Simulation summary

Crystal; Symmetry; Case; Method; Remark; Result
a-In–Ga–Zn–O with cation ratio In:Ga:Zn = 5:1:6; -; "Zn atom (neighbours O at 1.94, 1.98 and 2.03 Å; H at 1.64 Å; nearest metal Zn at 2.87 Å; 1.64 Å from the defect) at an O vacancy holding one H (charge +1; as H on metal; the missing O was bonded to 1 In and 2 Zn; nearest metals Zn at 1.9 Å, Zn at 2.0 Å, In at 2.3 Å, Zn at 2.8 Å and Zn at 3.1 Å)"; LAK ΔSCF on r2SCAN geometries; "not checked against measurements; a learned potential made the glass; includes a lasting rearrangement of the glass; without the cell's charged background, about 0.2 eV higher per unit of positive charge"; Zn 2p BE shift vs. mean Zn BE of the defect-free film 0.18 eV
In2O3 (Ia-3) with Pb on 1.56% of the In sites (4.8×10²⁰ cm⁻³); -; periodic array of neutral dopants, site beside 6 O, at the undoped r2SCAN lattice, site symmetry 2; DFT-r2SCAN; "not checked against measurements; another form is close in energy, and other methods may prefer it"; "ratio of linear lattice strain to dopant concentration, ε/N 2.74 Å^3; computed bandgap shift caused solely by the dopants' lattice strain -0.022 eV"
a parallel bilayer of WSi2N4 midway between AbBcBbA BcCaCcB and AbBcBbA CaAbAaC stacking; -; at +2% biaxial strain, sites lettered from the bottom, anions in capitals; DFT (LDA); not checked against measurements; "relative energy with respect to AbBcBbA BcCaCcB stacking 12.42 meV per unit cell; interlayer separation measured between the facing planes of atoms 3.097 Å"
Sc-substituted Pbca HfO2 (antipolar orthorhombic), Sc/(all cations) = 6.25%, compensating O vacancy site fraction = 1.56%; -; clamped to the polar phase's (111) plane at +3% biaxial strain, in its own lowest orientation, one quasi-random Hf30Sc2O63 cell; r2SCAN+rVV10; -; "average QTAIM atomic charge of Sc 2.12 e; average QTAIM atomic charge of Hf 2.73 e; average QTAIM atomic charge of O -1.37 e"
amorphous In-Ga-Zn oxide (In:Ga:Zn = 1:1:4); -; "Zn atom (bonded to 5 O; 3.94 Å from the defect) at an O vacancy (charge 0; the missing O was bonded to 1 Ga and 2 Zn; nearest metals Ga at 1.5 Å, Zn at 1.7 Å, Zn at 2.2 Å, Zn at 3.1 Å and Zn at 3.2 Å)"; HSE06 on r2SCAN geometries; "such values missed their lab check; a learned potential made the glass"; ⁶⁷Zn NQCC (C_Q) -28.9 MHz
initially bare Al(110), then modified (added O: 8.9 per nm²); -; recoil ejection of Al from the surface, kick along the outward normal to the Al atom, which has 2 Al-Al and 4 Al-O bonds to the surface and lies 0.49 Å below the highest atom, 0.90 nm² cell at 0 K; r2SCAN molecular dynamics; "this method missed its lab check on differences between elements' cohesive energies; from the kinematics of one elastic head-on hit from behind, so not a sputtering threshold"; "minimum He ion energy needed to transfer the threshold recoil energy 33.0 eV; minimum Ne ion energy needed to transfer the threshold recoil energy 15.2 eV; minimum Ar ion energy needed to transfer the threshold recoil energy 15.4 eV; minimum Kr ion energy needed to transfer the threshold recoil energy 20.1 eV; minimum Xe ion energy needed to transfer the threshold recoil energy 26.2 eV; knock-on threshold (incident electron energy) 158 keV"
non-crystalline HfO2 carrying 6.7 OH per nm² of surface; -; "surface O atom (bonded to H and Hf, and to Hf of the adsorbate; accepting an H bond from O, donating an H bond to O; 2.5 Å below the adsorbate-free surface's top heavy atom; one of 2 alike) beside the adsorbed product of the step O-H* + O-Hf(NMe2)3* → (O)2Hf(NMe2)2* + HNMe2 (earlier: Hf(NMe2)4 binds at O-H and loses NMe2 as HNMe2), coverage 0.84 per nm²"; PBEsol ΔSCF on r2SCAN+rVV10 geometries; "its lab check passed, but had no case like this; one small patch, and a learned potential made the glass; the product may have lower forms"; "BE(O 1s) relative to E_vac of the surface prior to adsorption (single-line experimental calibration) 535.93 eV; oxygen 1s core-electron binding energy shift (ΔCEBE) from the same level in the substrate 1.42 eV"
hexagonal HfB2; P6/mmm; oxygen in an interstitial position (O_i), under 1 bar of O2, if no compound forms; PBEsol on rescaled r2SCAN geometries; not checked against measurements; "base-10 logarithm of the solid solubility of oxygen at 100 °C in atoms per matrix atom -30.7; base-10 logarithm of the solid solubility of oxygen at 400 °C in atoms per matrix atom -19.3; base-10 logarithm of the solid solubility of oxygen at 800 °C in atoms per matrix atom -14.0"
Zr(OSiH3)2(OH)-OSiH3 + HF2⁻ reaction in water (Zr–O bond breaking, Zr silicate cluster model); -; 3 further explicit waters, etchant at 1 mol/L, a path on which the metal first binds the new group; ωB97M-V/SMD//B3LYP-D4; "this method missed its lab check; includes the metal's uptake of water; the metal may hold too few waters; forms with a further bridge, which can be much lower, were left out"; "free-energy change from the separated reactants to the third intermediate at 25 °C (scissile bond intact, incoming non-water group coordinated to the metal) -75.7 kJ/mol; relative Gibbs energy of TS4 (Zr-O bond breaking, 25 °C, separated reactants set to zero) -42.2 kJ/mol; free energy of the product complex with respect to the isolated reactants at 25 °C -73.6 kJ/mol"
Mo; Im-3m; ordered alloy with Bi substituting for 1 of 16 Mo atoms, neutral Mo15Bi cell of symmetry Pm-3m, in tension along [100], other stresses relaxed; DFT-r2SCAN; -; "σ_true (tension, ε = 13.5%) 22.2 GPa; σ_true (tension, ε = 15%) 22.0 GPa; σ_true (tension, ε = 17.5%) 20.5 GPa"
amorphous Na2Si2O5; -; one Ar atom, at one cell's lowest site, centred 2.35 Å from the nearest atom of the undisturbed glass, closest contact Ar to Na 2.73 Å; rev-vdW-DF2 on r2SCAN+rVV10 geometries; "not checked against measurements; a learned potential made the glass"; E(host + dissolved gas) − E(host) − E(free gas) 0.52 eV
uncovered (0001) face of ruthenium; -; band of the symmetric Ru-C stretch of CH3 bonded to three Ru (2 modes per cell) at the reacting site before the step AlMe2* → AlMe* + Me* (earlier: AlMe3 monomer dissociates at its bond to Me), 1.0 nm² cell; DFT-PBEsol; "not checked against measurements; one Me had left the Al atom beforehand, which the equation doesn't show; other bonds also changed, which the equation doesn't show"; absolute IR intensity A per cell (E-field perpendicular to the surface) 0.1 km/mol